Crystal & Symmetry & System & Theory & WF [eV] \\
\hline
TiTa2NbO8 & Imm2 & (010) surface, 10.3 Å film & DFT (PBEsol) & 3.80 \\